At the HSE06 ΔSCF on r2SCAN+rVV10 geometries level, a surface Al atom (bonded to 5 O, and to F of the adsorbate; 0.9 Å below the adsorbate-free surface's top heavy atom) beside intact adsorbed WF6 on bare amorphous Al2O3 (coverage 0.90 per nm²) (remark: its lab check passed, but had no case like this; one small patch, and a learned potential made the glass; partly dissociated, with a bond stretched by over 18%; its calibration, in a metal, may not carry over; at best metastable, as a reacted form is lower) shows a binding energy Eb of the aluminum 2p3/2 level with respect to the vacuum level of the surface without adsorbates (calibrated to one measured line) of 80.32 eV.